Calculated properties

cobalt niobium oxide Co2Nb4O13 [No. 12] / PET-OMAD, Reuss's bound at 300 K (on a structure that the potential relaxed and DFT didn't) / MLFF Reuss bound on the bulk modulus at T = 300 K: 171 GPa
hexagonal indium manganite [No. 185] / a learned potential, Reuss's bound at 300 K, on a structure that the potential relaxed and DFT didn't / MLFF Reuss bound on the bulk modulus at T = 300 K: 183.1 GPa
O5PSb [No. 15] / PET-OMAD, Reuss's bound at 300 K (on a structure that the potential relaxed and DFT didn't) / MLFF Reuss bound on the bulk modulus at T = 300 K: 82 GPa
Fe2O12Sb3V [No. 109] / a learned potential, Reuss's bound at 300 K, on a structure that the potential relaxed and DFT didn't / MLFF Reuss bound on the bulk modulus at T = 300 K: 210.9 GPa
BeFe2O12Te4 [No. 122] / a learned potential, Reuss's bound at 300 K, on a structure that the potential relaxed and DFT didn't / MLFF Reuss bound on the bulk modulus at T = 300 K: 36.8 GPa
KN3Si2 [No. 36] / a learned potential, Reuss's bound at 300 K, on a structure that the potential relaxed and DFT didn't / MLFF Reuss bound on the bulk modulus at T = 300 K: 197.2 GPa
barium metatantalate [No. 225] / PET-MAD, Reuss's bound at 300 K (on a structure that the potential relaxed and DFT didn't) / MLFF Reuss bound on the bulk modulus at T = 300 K: 192 GPa
M′-type samarium tantalate / a learned potential, Reuss's bound at 300 K, on a structure that the potential relaxed and DFT didn't / MLFF Reuss bound on the bulk modulus at T = 300 K: 149.1 GPa